| Formula | Symmetry | Theory | Remark | E_f [eV/atom] |
|---|---|---|---|---|
| tetragonal NaAlSe₂ | I4̄2d | PBEsol | - | -1.0 |
| trigonal Ge₃S₂Se₄ | P3̄m1 | LDA | doubtful: it includes the strain energy of another functional's geometry | -0.2 |